First-principles data

[HSE] interstitial hydrogen in amorphous indium gallium oxide (In:Ga = 1:2), 180-atom sample no. 1 (remark: a learned potential made the glass; not checked against measurements; the RPA puts such levels lower in energy): transition level below conduction band (+1/-1, between each charge's most stable site, counting only the hydride at -1) = -0.67 eV, transition level below conduction band (+1/-1, between each charge's most stable site) = -0.31 eV
[HSE] oxygen vacancy in amorphous In–Ga–Zn–O (In:Ga:Zn = 2:1:3), 162-atom sample no. 1 (remark: a learned potential made the glass; not checked against measurements; the RPA puts such levels lower in energy): transition level below conduction band (+2/0, between each charge's most stable site) = -0.65 eV
[DD-PBE0] N on O's site in amorphous In-Ga-Zn oxide (In:Ga:Zn = 3:1:1), at an O site originally bonded to Zn at 2.00 Å, Zn at 2.06 Å, In at 2.12 Å, In at 2.21 Å (remark: a learned potential made the glass; not checked against measurements, and a related check on crystals missed; one site in one model): transition level below conduction band (+1/-1) = 0.90 eV, transition level above valence band (+1/-1) = 2.00 eV
[DD-PBE0] O_i defect in amorphous In-Ga-Zn oxide, cation ratio In:Ga:Zn = 1:3:6, at a site where it rests at charge 0 as a peroxide ion, with O bonded to Zn at 1.96 Å, Zn at 1.98 Å, and O bonded to Zn at 2.01 Å, Zn at 2.07 Å (remark: a learned potential made the glass; not checked against measurements, and a related check on crystals missed; a single hole may be bound too weakly; one site in one model; includes a lasting rearrangement of the glass): transition level below conduction band (0/-1) = 1.26 eV, transition level above valence band (0/-1) = 2.54 eV
[r²SCAN] interstitial oxygen in low-density amorphous InGaZnO4 (5.53 g/cm³), at a site where it rests at charge 0 as a peroxide ion, with O bonded to In at 2.29 Å, In at 2.29 Å, and O bonded to In at 2.12 Å, In at 2.22 Å, In at 2.31 Å (remark: a learned potential made the glass; not checked against measurements, and a related check on crystals missed; the RPA puts such levels lower in energy; one site in one model): transition level below conduction band (0/-2) = 1.00 eV
[HSE06 (relaxed in HSE06)] Cl on O's site in amorphous In-Ga-Zn oxide (In:Ga:Zn = 3:2:1), at an O site originally bonded to Ga at 1.86 Å, Ga at 1.95 Å, In at 2.15 Å (remark: a learned potential made the glass; not checked against measurements; one site in one model; includes a lasting rearrangement of the glass): transition level below conduction band (+1/-1) = -1.15 eV
[HSE] interstitial O2 molecule in amorphous In-Ga-Zn oxide (In:Ga:Zn = 5:1:3), at a site beside a void where it rests at charge 0 as a triplet O2 molecule, with O bonded to no metal, and O bonded to no metal (remark: a learned potential made the glass; not checked against measurements, and a related check on crystals missed; one site in one model): transition level below conduction band (0/-1) = 0.40 eV
[HISS] N on O's site in amorphous In2O3, at an O site originally bonded to In at 2.12 Å, In at 2.13 Å, In at 2.26 Å, In at 2.36 Å (remark: a learned potential made the glass; not checked against measurements, and a related check on crystals missed; one site in one model): transition level below conduction band (+1/-1) = 1.00 eV, transition level above valence band (+1/-1) = 1.83 eV